DFT results

Within DFT (r2SCAN), HfZrCN (100) (I-4m2, no. 119) (6.9 Å film) is found to have a surface energy of 1.69 J/m2.
Within MS1, ThRuSi3 (100) (I4mm, no. 107) (8.4 Å film) (remark: doubtful: it includes the strain energy of another functional's geometry) is found to have a surface energy of 1.53 J/m2.
MgGa5 (110) (C2/m, no. 12) (7.3 Å film) was studied in DFT (PBEsol), where its surface energy equals 0.57 J/m2.
The (11-20) surface of Cs4RbCuSb2 (R-3m) (12.7 Å film) was studied in DFT (PBEsol), where its surface energy equals 0.20 J/m2.
Within DFT (r2SCAN), SrLaCo (001) (Cmcm, no. 63) (9.8 Å film) is found to have a surface energy of 0.52 J/m2.
The (110) surface of BaB6 (Pm-3m) (6.0 Å film) was studied in MACE-MPA-0 (machine-learned potential), where its surface energy equals 1.79 J/m2.
AgCuNiSn (100) (Ama2, no. 40) (8.7 Å film) was studied in MACE-MPA-0 (machine-learned potential), where its surface energy equals 0.84 J/m2.
Within BEEF-vdW, Au2AgZn (110) (P4/mmm, no. 123) (6.3 Å film) (remark: doubtful: it includes the strain energy of another functional's geometry) is found to have a surface energy of 0.75 J/m2.
CdGa2HfO6 (11-20) (P-3m1, no. 164) (5.1 Å film) was studied in hybrid DFT (HSE06), where its surface energy equals 0.89 J/m2.
Within DFT (r2SCAN), Sn2Te5 (010) (C2/m, no. 12) (10.7 Å film) is found to have a surface energy of 0.29 J/m2.
RhPt2Al3 (110) (P4/mmm, no. 123) (8.2 Å film) was studied in DFT (r2SCAN), where its surface energy equals 1.48 J/m2.
Within AM05, Nb4AlC2As (11-20) (P-6m2, no. 187) (4.8 Å film) (remark: doubtful: it includes the strain energy of another functional's geometry) is found to have a surface energy of 2.61 J/m2.
Mo2CoB2 (100) (Immm, no. 71) (7.9 Å film) was studied in r2SCAN+rVV10 (remark: doubtful: the cells may differ in a second way, such as a distortion that only some of them made, so their differences needn't come from the stated change), where its surface energy equals 4.30 J/m2.
ZrNb2N (100) (P4/nmm, no. 129) (9.8 Å film) was studied in hybrid DFT (HSE06) (remark: doubtful: it includes the strain energy of another functional's geometry), where its surface energy equals 2.43 J/m2.
Within GAM, Pd7ZnSb2As2 (100) (I4/mmm, no. 139) (8.0 Å film) (remark: doubtful: it includes the strain energy of another functional's geometry) is found to have a surface energy of 0.44 J/m2.
Hf4BiAsP2 (11-20) (P-6m2, no. 187) (9.3 Å film) was studied in HISS (remark: doubtful: it includes the strain energy of another functional's geometry), where its surface energy equals 1.69 J/m2.